Simulation summary

The reaction O-H* + HfCl4 → O-HfCl3* + HCl at a full inhibitor layer of CF3COOH (bound by CF3COOH + OH* → C2O2F3* + H2O; 3.4 per nm²) on amorphous SiO2 with 4.1 OH per nm² (1.45 nm² cell, gas at 10 Pa) was studied in transition-state theory on optB88-vdW//r2SCAN+rVV10 (remark: not checked against measurements; one patch of a glass that a learned potential made; the slab has a lower form; with estimated vibrations), where its log10 of the net turnover frequency in s⁻¹ at 150 °C, neglecting competing reactions equals -6.5, its log10 of the net turnover frequency in s⁻¹ at 250 °C, neglecting competing reactions equals -5.5 and its log10 of the net turnover frequency in s⁻¹ at 350 °C, neglecting competing reactions equals -4.7.